Ag4Cu3AuSb4 (I-42m, no. 121) by DFT-PBEsol => density of electronic states g(E) within roughly 0.4 eV on either side of the Fermi level 0.304 states/eV per atom, Voigt–Reuss–Hill shear modulus 18.76 GPa, E_Hill 52.83 GPa, maximum zone-centre vibrational frequency of the computational cell 176.2 cm-1, E_mix (ref. AgCuSb and AgAuSb, both P4/nmm) 4.699 meV per atom, Poisson's ratio (Voigt–Reuss–Hill average) 0.408
Zr2HfC3 (Immm) by DFT (LDA) => density of electronic states g(E) within roughly 0.2 eV on either side of the Fermi level 0.152 states/eV per atom
gallium monochloride (GaCl) (Cmcm, no. 63) by optB88-vdW => atomic volume 25.7 Å3/atom
In4Ga3Sb3As4 (R3m, no. 160) by MS1 => calculated energy gap 0.00 eV
ordered Sn0.4Si0.6 (Imm2, no. 44) by DFT-r2SCAN => cell length a 4.136 Å, unit-cell parameter b 4.167 Å, c-axis length 29.67 Å, mass per unit volume 4.179 g/cc, average distance from each atom to its closest neighbor 2.504 Å, avg. distance from Si to its 4 NNs 2.507 Å
MgHgSi2P4 (I-4) by DFT-PBEsol => second-order elastic constant C13 65.72 GPa, second-order elastic constant C33 102.4 GPa, second-order elastic constant C44 50.07 GPa, Poisson's ratio (Voigt–Reuss–Hill average) 0.300, longitudinal wave speed cL in a polycrystal 5.674 km/s, vt (polycrystal) 3.030 km/s
Sr2Ag6Al3Ga (P-6m2, no. 187) by DFT-HSE06 => atomic volume 21.1 Å3/atom
Hf3TaRh2 (P4/mmm) by DFT-HSE06 => atomic volume 18.1 Å3/atom
In2GaP2As (I-4m2), -1.5% biaxial strain in the (001) plane by DFT-r2SCAN (remark: without LO-TO splitting) => top zone-centre optical mode 345 cm-1
Ag2TeF6 (R-3, no. 148) by rVV10 => lowest optical phonon frequency at Γ (imaginary shown as negative) -111.8 cm-1
Ag4OSe (P4mm) by MACE-MPA-0 (machine-learned potential) => B0 26 GPa
ZrNi3B (Pm-3m, no. 221) by DFT-PBEsol => atomic volume 11.8 Å3/atom